Q: What does PBEsol on HSE06 geometries give for Be substituting for B next to C substituting for N in hexagonal BN (experimental lattice parameters, q = +1, S = 1/2, approximately Cs symmetry)?
A: The total net spin on boron atoms is 0.03 electrons, the total net spin on beryllium atoms is 0.01 electrons, the total net spin on carbon atoms is -0.04 electrons and the total net spin on nitrogen atoms is 1.00 electrons.